Simulation summary

At the PBE level, the point defect N<sub>C</sub> (next to 6 Nb) in ZrNb<sub>3</sub>C<sub>4</sub> [#166] (1 of 16 replaced) (remark: doubtful: it includes the strain energy of another functional's geometry) shows a ΔE<sub>sub</sub> of -1.1 eV.
At the r2SCAN level, the point defect As<sub>Ge</sub> in SrPd<sub>2</sub>Ge<sub>2</sub> [#139] (1 of 10 replaced) shows a ΔE<sub>sub</sub> of -0.4 eV.
At the optB88-vdW level, the point defect Nb<sub>W</sub> (next to 6 Te) in WSeTe [#187] (-0.5% biaxial strain in the (0001) plane, 1/8 doping) (remark: doubtful: it includes the strain energy of another functional's geometry) shows a ΔE<sub>sub</sub> of -1.1 eV.
At the PBE+D4 level, the point defect Cl<sub>O</sub> (next to 1 Ga) in ZnTlGaO<sub>4</sub> [#160] (1 of 16 replaced) (remark: doubtful: it includes the strain energy of another functional's geometry) shows a ΔE<sub>sub</sub> of 2.1 eV.
According to PBE, the point defect In<sub>Au</sub> in C15 NaAu<sub>2</sub> (1 of 16 replaced) has a ΔE<sub>sub</sub> of 0.1 eV.
According to SevenNet-l3i5 (machine-learned potential), the point defect Zn<sub>In</sub> in InPbTe<sub>2</sub> [#166] (1 of 7 replaced) has a ΔE<sub>sub</sub> of 0.4 eV.
According to AM05, the point defect Cl<sub>Se</sub> in manganese selenide (MnSe) [#12] (+2% biaxial strain in the (11-20) plane, 1/18 doping) (remark: doubtful: it includes the strain energy of another functional's geometry) has a ΔE<sub>sub</sub> of 0.2 eV.
At the r2SCAN+D3(BJ) level, the point defect N<sub>S</sub> (next to 3 Hf) in HfSnS<sub>2</sub>Se<sub>2</sub> [#156] (1 of 8 replaced) (remark: doubtful) shows a ΔE<sub>sub</sub> of 1.8 eV.
According to PBE, the point defect Si<sub>Al</sub> in CoAl<sub>3</sub> [#221] (1 of 24 replaced) (remark: doubtful: it includes the strain energy of another functional's geometry) has a ΔE<sub>sub</sub> of 0.5 eV.
According to PBE, the point defect Sn<sub>As</sub> (site 2 of 2) in TiP-type zirconium monoarsenide [#194] (1 of 16 replaced) has a ΔE<sub>sub</sub> of 1.6 eV.
According to PET-OMAD-S (machine-learned potential), the point defect Sb<sub>Te</sub> (3-fold site) in SnGe<sub>2</sub>SeTe<sub>2</sub> [#156] (1 of 8 replaced) has a ΔE<sub>sub</sub> of 0.5 eV.
At the PBE level, Ga substituting for Sn in Cu2FeSnS4 [Fmm2] (1 in 4) (remark: doubtful: it includes the strain energy of another functional's geometry) shows a ΔE<sub>sub</sub> of -0.9 eV.
According to SevenNet-0+D3(BJ) (machine-learned potential), the point defect N<sub>O</sub> (7-fold site) in Cs<sub>2</sub>RbTaO<sub>8</sub> [#121] (1 of 16 replaced) has a ΔE<sub>sub</sub> of 2.7 eV.
At the PET-OMAD-S (machine-learned potential) level, the point defect In<sub>Ir</sub> in Ir<sub>2</sub>Pd [#139] (1 of 18 replaced) shows a ΔE<sub>sub</sub> of 0.1 eV.
At the PBEsol level, the point defect Se<sub>S</sub> in BaNa<sub>2</sub>S<sub>2</sub> [#164] (1 of 12 replaced) shows a ΔE<sub>sub</sub> of 0.2 eV.
At the PBEsol level, the point defect Cd<sub>Al</sub> in LaYAl<sub>2</sub>O<sub>6</sub> [#155] (1 of 8 replaced) shows a ΔE<sub>sub</sub> of 8.2 eV.
At the PW91 level, Pb substituting for Bi (site 1 of 2) in Bi2FeAlO6 [R3] (1 in 8) (remark: doubtful: it includes the strain energy of another functional's geometry) shows a ΔE<sub>sub</sub> of 0.7 eV.
At the PBEsol level, the point defect Ba<sub>Y</sub> in tetragonal yttrium oxychloride (1 of 8 replaced) (remark: doubtful: it includes the strain energy of another functional's geometry) shows a ΔE<sub>sub</sub> of 4.5 eV.
According to r2SCAN+rVV10, Cl substituting for O in TiO2-II [Pbcn] (1 in 16) (remark: doubtful: it includes the strain energy of another functional's geometry) has a ΔE<sub>sub</sub> of 4.0 eV.
At the rSCAN level, the point defect Bi<sub>W</sub> in Ta<sub>2</sub>WMo<sub>2</sub>C<sub>5</sub> [#156] (1 of 4 replaced) (remark: doubtful: it includes the strain energy of another functional's geometry) shows a ΔE<sub>sub</sub> of 7.6 eV.
At the r2SCAN level, N substituting for O (next to 1 Ge and 2 Sn) in SnGeO4 [P2/c] (1 in 16) shows a ΔE<sub>sub</sub> of 4.4 eV.
At the optB88-vdW level, P substituting for As in Cu4SbAs [P4mm] (1 in 4) (remark: doubtful: it includes the strain energy of another functional's geometry) shows a ΔE<sub>sub</sub> of 0.1 eV.
According to PBE, Co substituting for Fe (6-fold site) in BaFe2HfO6 [R3] (1 in 6) has a ΔE<sub>sub</sub> of 1.3 eV.
According to PBEsol, the point defect B<sub>N</sub> (next to 6 Hf) in HfZrCN [#160] (1 of 8 replaced) has a ΔE<sub>sub</sub> of 2.5 eV.
According to RPBE, the point defect Se<sub>Sb</sub> in In<sub>3</sub>P<sub>2</sub>Sb [#156] (1 of 4 replaced) (remark: doubtful: it includes the strain energy of another functional's geometry) has a ΔE<sub>sub</sub> of -0.7 eV.
According to PET-MAD-S 1.6 (machine-learned potential), the point defect As<sub>Ge</sub> in ordered Si<sub>0.5</sub>Ge<sub>0.5</sub> [#45] (1 of 16 replaced) has a ΔE<sub>sub</sub> of -0.1 eV.
At the PBE level, the point defect Cl<sub>O</sub> in LaOH [#129] (1 of 8 replaced) shows a ΔE<sub>sub</sub> of 3.7 eV.
At the LDA level, the point defect Sc<sub>Mo</sub> (site 2 of 2) in NbWMo<sub>2</sub>S<sub>8</sub> [#156] (1 of 6 replaced) (remark: doubtful: it includes the strain energy of another functional's geometry) shows a ΔE<sub>sub</sub> of 0.1 eV.
According to PBEsol, the point defect Mg<sub>Sn</sub> in ordered Sn<sub>0.125</sub>Si<sub>0.375</sub>Ge<sub>0.5</sub> [#215] (1 of 4 replaced) (remark: doubtful) has a ΔE<sub>sub</sub> of 1.3 eV.
At the RPBE level, the point defect Pb<sub>Ti</sub> in TiSi<sub>2</sub>TaC<sub>4</sub> [#156] (1 of 4 replaced) (remark: doubtful: it includes the strain energy of another functional's geometry) shows a ΔE<sub>sub</sub> of 4.4 eV.
At the PBE level, W substituting for Ta in HfTa2C3 [P-3m1] (1 in 8) shows a ΔE<sub>sub</sub> of 1.6 eV.
According to PET-OMAD-S (machine-learned potential), the point defect As<sub>Se</sub> in a sheet of tungsten diselenide (WSe<sub>2</sub>) (1 of 24 replaced) has a ΔE<sub>sub</sub> of 1.0 eV.